Compound & Symmetry & Case & Theory & Remark & Result & lab value \\
\hline
ZrGe2SiO8 & C2 & C2-ordered, unlike-pair fraction 50% & SevenNet-0 (machine-learned potential) & - & ΔH_f -2.30 eV/atom & - \\
Ga3Al3NAs5 & Pmm2 & biaxially strained by -0.8% in the (001) plane & optB88-vdW & doubtful & electron effective mass m* 0.20 mₑ & - \\
Hf3SiNb2N6 & P-3m1 & uniaxial strain ∥ [11-20]: +1.5% & DFT-PBEsol & - & atomic volume 10.6 Å3/atom & - \\
VSnSSe3 & - & sheet & DFT-PBE & - & net magnetic moment μ 0.13 Bohr magnetons per atom & - \\
ScBa2NbO6 & P4/mmm & biaxially strained by +1.5% in the (001) plane & DFT-PBEsol & doubtful & hole eff. mass (directional harmonic avg.) 1.562 mₑ & - \\
magnesium orthosilicate & Fd-3m & - & DFT-PBEsol & - & a-axis lattice constant 8.077 Å; D_calc 3.547 g/cm^3; mean distance to the closest neighbouring atom 1.785 Å & a = 8.071 Å (ringwoodite), density 3.559 g/cm³ (ringwoodite (γ), single crystal) \\
body-centered cubic tantalum & - & - & DFT-PBEsol & - & average DOS within approximately ±0.2 eV of the Fermi level 1.312 states/eV per atom; mean Fermi speed 6.101 10⁵ m/s & - \\
Pb3SnO4 & Pm & biaxially strained by +2% in the (001) plane & rev-vdW-DF2 & doubtful: the k-points may have missed a band edge, or a crossing of bands & electron effective mass m* 0.46 mₑ & - \\
Sc5AlN6 & C2/m & - & DFT-PBE & - & atomic volume 11.1 Å3/atom & - \\
TmMnAl9 & P6_3/mmc & - & DFT-PBE & - & a-axis lattice constant 7.333 Å; c lattice constant 8.258 Å & - \\
NbNi4Sn & F-43m & - & DFT-PBEsol & - & atomic volume 12.8 Å3/atom & - \\
CuAlOSe & R3m & - & DFT-PBE & - & average DOS within approximately ±0.2 eV of the Fermi level 0.139 states/eV per atom & - \\
cubic barium stannate & - & uniaxial strain ∥ [111]: -1% & DFT-PBEsol & without LO-TO splitting & maximum zone-center phonon frequency (no LO-TO splitting) 621 cm⁻¹ & BaSnO3 (cubic perovskite, Pm-3m): highest zone-centre phonon 723 cm⁻¹ (single crystal, LO3 mode, flux-grown, far-IR spectroscopy) \\
TaNbC2 & Cm & - & r2SCAN+SOC & doubtful: it includes the strain energy of another functional's geometry & ΔH_f -0.71 eV/atom & - \\
TaWSe4 & Pmmn & - & DFT-PBEsol & doubtful & average DOS within approximately ±0.4 eV of the Fermi level 0.448 states/eV per atom & - \\
WMoS4 & - & sheet & DFT-HSE06 & - & ionisation energy 6.21 eV & - \\